[r2SCAN+rVV10] C26H22N2O10S2 in P-1: elastic constant (C24) = 1.4 GPa, elastic constant (C25) = -4.5 GPa, elastic constant (C26) = 1.0 GPa, elastic constant (C34) = -0.2 GPa, elastic constant (C35) = -12.5 GPa, elastic constant (C36) = -0.8 GPa
[r²SCAN] tetragonal Au4AgCuPd2 in P4/mmm, no. 123: elastic constant (C11) = 182 GPa, elastic constant (C12) = 125 GPa, elastic constant (C13) = 147 GPa, elastic constant (C33) = 178 GPa, elastic constant (C44) = 60.0 GPa, elastic constant (C66) = 26.7 GPa
[r2SCAN+U] ZnNiF4 in Cmmm: elastic constant (C44) = 40.6 GPa, elastic constant (C55) = 41.9 GPa, elastic constant (C66) = 14.4 GPa
[r2SCAN+U] tetragonal IrCrGaO6 in P4_2nm, no. 102: elastic constant (C11) = 293 GPa, elastic constant (C12) = 214 GPa, elastic constant (C13) = 161 GPa, elastic constant (C33) = 462 GPa, elastic constant (C44) = 120 GPa, elastic constant (C66) = 204 GPa
[r2SCAN+rVV10] AuSbTe4 in C2/m: elastic constant (C44) = 12.8 GPa, elastic constant (C55) = 9.5 GPa, elastic constant (C66) = 15.1 GPa, elastic constant (C15) = 3.0 GPa, elastic constant (C25) = -1.1 GPa, elastic constant (C35) = 1.6 GPa
[r²SCAN] CaMg11Zn in C2/m: elastic constant (C11) = 72.1 GPa, elastic constant (C12) = 20.9 GPa, elastic constant (C13) = 21.5 GPa, elastic constant (C22) = 71.3 GPa, elastic constant (C23) = 25.7 GPa, elastic constant (C33) = 68.5 GPa
[r²SCAN] Bi2MgRuO6 in P21/c: elastic constant (C46) = -0.1 GPa
[r²SCAN] monoclinic SnPd4Ti in C2/m, no. 12: elastic constant (C44) = 63.4 GPa, elastic constant (C55) = 33.6 GPa, elastic constant (C66) = 78.3 GPa, elastic constant (C15) = 15.7 GPa, elastic constant (C25) = -5.6 GPa, elastic constant (C35) = -0.1 GPa
[r²SCAN] Sr4CuGa3 in Pmm2: elastic constant (C11) = 66.6 GPa, elastic constant (C12) = 19.3 GPa, elastic constant (C13) = 21.4 GPa, elastic constant (C22) = 51.2 GPa, elastic constant (C23) = 25.1 GPa, elastic constant (C33) = 34.7 GPa
[r²SCAN] monoclinic SnIn in P2_1/m, no. 11: elastic constant (C11) = 122 GPa, elastic constant (C12) = 9.7 GPa, elastic constant (C13) = 7.6 GPa, elastic constant (C22) = 82.9 GPa, elastic constant (C23) = 54.8 GPa, elastic constant (C33) = 75.6 GPa
[r²SCAN] monoclinic Sn2CoY2 in C2/m, no. 12: elastic constant (C44) = 56.4 GPa, elastic constant (C55) = 45.1 GPa, elastic constant (C66) = 43.7 GPa, elastic constant (C15) = -4.7 GPa, elastic constant (C25) = 6.6 GPa, elastic constant (C35) = 1.8 GPa
[r²SCAN] orthorhombic IrFe3P2 in Pmc2_1, no. 26: elastic constant (C11) = 349 GPa, elastic constant (C12) = 125 GPa, elastic constant (C13) = 159 GPa, elastic constant (C22) = 405 GPa, elastic constant (C23) = 183 GPa, elastic constant (C33) = 319 GPa
[r²SCAN] monoclinic Hf6CO in C2/m, no. 12: elastic constant (C44) = 41.0 GPa, elastic constant (C55) = 71.0 GPa, elastic constant (C66) = 62.6 GPa, elastic constant (C15) = 15.5 GPa, elastic constant (C25) = -33.4 GPa, elastic constant (C35) = 10.3 GPa
[r2SCAN+U+rVV10] FeWO4Cl in P4/nmm: elastic constant (C11) = 153 GPa, elastic constant (C12) = 50.2 GPa, elastic constant (C13) = 34.2 GPa, elastic constant (C33) = 28.3 GPa, elastic constant (C44) = 7.4 GPa, elastic constant (C66) = 38.3 GPa
[r2SCAN+rVV10] C24H24MnN6O8S2 in P-1: elastic constant (C24) = -1.1 GPa, elastic constant (C25) = 3.5 GPa, elastic constant (C26) = -2.9 GPa, elastic constant (C34) = -25.3 GPa, elastic constant (C35) = 28.8 GPa, elastic constant (C36) = -9.8 GPa
[r²SCAN] hexagonal Al3CrHf3Ge2 in P-62m, no. 189: elastic constant (C11) = 204 GPa, elastic constant (C12) = 77.2 GPa, elastic constant (C13) = 103 GPa, elastic constant (C33) = 211 GPa, elastic constant (C44) = 94.6 GPa
[r²SCAN] MgPtAu2 in P4/mmm: elastic constant (C11) = 214 GPa, elastic constant (C12) = 114 GPa, elastic constant (C13) = 133 GPa, elastic constant (C33) = 214 GPa, elastic constant (C44) = 82.3 GPa, elastic constant (C66) = 45.1 GPa
[r²SCAN] InGa7N8 in Cm: elastic constant (C44) = 102 GPa, elastic constant (C55) = 88.8 GPa, elastic constant (C66) = 88.5 GPa, elastic constant (C15) = 0.4 GPa, elastic constant (C25) = 0.8 GPa, elastic constant (C35) = 0.9 GPa
[r²SCAN] Ti2VMo5 in I4/mmm: elastic constant (C11) = 330 GPa, elastic constant (C12) = 158 GPa, elastic constant (C13) = 163 GPa, elastic constant (C33) = 328 GPa, elastic constant (C44) = 23.8 GPa, elastic constant (C66) = 25.7 GPa
[r2SCAN+rVV10] LiSO3F in C2/m: elastic constant (C46) = -2.9 GPa
[r²SCAN] tetragonal AgMg2BaSi in I4mm, no. 107: elastic constant (C11) = 90.1 GPa, elastic constant (C12) = 18.6 GPa, elastic constant (C13) = 33.4 GPa, elastic constant (C33) = 68.1 GPa, elastic constant (C44) = 30.1 GPa, elastic constant (C66) = 24.4 GPa
[r²SCAN] Hf3SnC in Cmcm: elastic constant (C11) = 256 GPa, elastic constant (C12) = 106 GPa, elastic constant (C13) = 98.3 GPa, elastic constant (C22) = 164 GPa, elastic constant (C23) = 110 GPa, elastic constant (C33) = 289 GPa
[r²SCAN] tetragonal PbK in I4_1/acd, no. 142: elastic constant (C11) = 20.7 GPa, elastic constant (C12) = 8.7 GPa, elastic constant (C13) = 8.0 GPa, elastic constant (C33) = 26.4 GPa, elastic constant (C44) = 9.0 GPa, elastic constant (C66) = 8.9 GPa
[r²SCAN] orthorhombic Bi2Rh2NbY in Pmn2_1, no. 31: elastic constant (C11) = 188 GPa, elastic constant (C12) = 84.8 GPa, elastic constant (C13) = 80.5 GPa, elastic constant (C22) = 179 GPa, elastic constant (C23) = 79.5 GPa, elastic constant (C33) = 195 GPa